Computed values

Within AM05, SrAg5 in F-43m, cubic is found to have a calculated electronic band gap of 0.0 eV.
Experiment gives CuO (tenorite, C2/c) a formation enthalpy of -157.3 kJ/mol, or -0.8152 eV/atom (298 K). cupric oxide in P42/mmc, tetragonal was studied in SCAN+rVV10, where its formation energy per atom equals -0.8 eV/atom.
MgCdZnO3 in P63mc, hexagonal was studied in PET-OMAD-S (machine-learned potential), where its mean atomic volume equals 13 A^3/atom.
Within MACE-MPA-0 (machine-learned potential), ZrTaNbRu3 in P4mm, tetragonal is found to have a bulk elastic modulus of 195 GPa.
Nb4VCN4 in P-6m2, hexagonal was studied in r2SCAN, where its bulk resistivity at room temperature equals 24 μΩ-cm.
ordered MgS0.5Se0.5 in I-42d, tetragonal was studied in r2SCAN, where its bulk elastic modulus equals 55 GPa.
In the lab, unstrained Zn2TiO4 (cubic inverse spinel, Fd-3m) shows an optical gap of 3.44 eV (direct Tauc plot, phase assigned within multiphase powder, diffuse reflectance Tauc plot). Within HSE06, zinc orthotitanate in Fd-3m, cubic (cell parameters taken from Zn2HfO4) is found to have a calculated electronic band gap of 4.9 eV.
CuSnS3 in R-3 (-2.25% uniaxial strain along [0001], other dimensions held) was studied in r2SCAN+D3(BJ), where its mean nearest-neighbour distance equals 2.254 Å, its min. Sn–1NN distance equals 2.553 Å and its first-shell Sn bond distance (max.) equals 2.559 Å.